compound  symmetry  system  functional  remark  result  observed
MoTe2  -  nanosheet  Stillinger-Weber (force field)  -  in-plane ⟨Y_2D⟩ 80.43 N/m  -
Cs2BaPbCl6  P4/mmm  -  PBE+D3  -  average volume per atom 39.7 Å3/atom  -
Li2TaNbO6  R-3  at 8 gigapascals  HSE06@PBE  -  theoretical smallest direct gap 4.960 eV  -
HfSnS4  -  nanosheet  HSE03  -  electron affinity 6.16 eV  -
WSSe  -  nanosheet  PBE0@PBE  doubtful  IP 6.08 eV  -
NaSb  P4/mmm  -  DFT-PBE  doubtful  electronic DOS in a window of about ±0.2 eV centered on the Fermi energy 0.363 states/eV per atom  -
NdAu2Si2  I4/mmm  -  DFT-PBEsol  not the ground state  magnetic moment 0.68 μB/atom  -
D022 TaGa3  -  -  DFT-PBEsol  -  formation energy from the elements -0.23 eV atom⁻¹  -
TaN  P6_3/mmc  -  PW91  -  theoretical electronic band gap 0.00 eV  TaN (ε, hexagonal, P-62m): band gap = 0 eV (a metal, no gap)
CaCu5  P6/mmm  +0.5% biaxial strain parallel to (11-20)  DFT-PBEsol  doubtful  strain along the (11-20) plane normal -0.507 %  -
Sn2SSe  R-3m  -  DFT-PBE  -  formation energy from the elements -0.42 eV atom⁻¹  -
VTaO4  Cmmm  at 10 GPa  DFT-PBEsol  -  lattice parameter a 6.475 Å; b lattice parameter 6.555 Å; unit-cell parameter c 2.959 Å; mass per unit volume 7.824 g/cm³; average nearest-neighbor distance 1.955 Å; smallest first-neighbour distance of tantalum 1.963 Å  -